Task: estimate the DFT-PBEsol result for a Ti-for-Al substitution (site 1 of 5) in Al5As4Ga3Sb4 in P1 (1 in 10) (remark: doubtful: the moment doesn't fit the electron count, so bands are partly filled on this k-mesh).
Answer: net magnetic moment of the simulation cell (spin only) 0.832 Bohr magnetons and max. atomic spin moment m_s 0.594 Bohr magnetons

Q: What does DFT-PBEsol give for a (100)-oriented FeIr2W surface in I4/mmm (7.7 Å film)?
A: The calculated band gap is 0.00 eV.

Q: What does SevenNet-0 (machine-learned potential) give for Au3Pd4Sc in I4/mmm?
A: The incompressibility is 145 GPa.

Task: estimate the vdW-DF2 result for a Cd-for-Ga substitution in As2GaK2Li in Cmce (1 in 4) (remark: doubtful: it includes the strain energy of another functional's geometry).
Answer: substitutional energy 0.60 eV

Q: What does DFT-r2SCAN give for the (010) surface of Ag2CdGeSe3Te in Cm (16.8 Å film)?
A: The calculated E_g^dir is 0.950 eV.

Task: estimate the DFT-HSE06 result for a (010)-oriented N3WY surface in Ama2 (21.7 Å film).
Answer: nearest-neighbor distance averaged over all atoms 1.944 Å, film thickness t from the outermost nuclear positions 20.07 Å and minimum distance between any two atoms 1.785 Å

Q: What does rMS-RPBEl give for a (100)-oriented O4TaY surface in I41md (10.4 Å film) (remark: doubtful: it includes the strain energy of another functional's geometry)?
A: The surface energy γ is 0.59 J m-2.

Q: What does DFT-PBEsol give for a Ga-for-Pt substitution in L12 CoPt3 (4.17% Ga)?
A: The density of electronic states g(E) within roughly 0.4 eV on either side of the Fermi level is 1.269 states/eV per atom, the spin polarisation in the vicinity of the Fermi level is -45.93 %, the net magnetic moment of the simulation cell (spin only) is 21.94 Bohr magnetons and the max. atomic spin moment m_s is 1.921 Bohr magnetons.

Task: estimate the PET-MAD-S 1.6+D3(BJ) (machine-learned potential) result for BrI3Mg2 in Pm.
Answer: incompressibility 17 GPa

Task: estimate the DFT (LDA) result for a (10-10)-oriented Mg3Pt2Rh surface in P-3m1 (7.6 Å film) (remark: doubtful: it includes the strain energy of another functional's geometry).
Answer: surface energy γ 2.02 J m-2

Task: estimate the DFT-r2SCAN result for Zn3Cd2HgTe6 in Cm.
Answer: E_f -0.48 eV atom⁻¹

Q: What does MACE-MPA-0 (machine-learned potential) give for AlBa3O in Pm-3m?
A: The incompressibility is 32 GPa.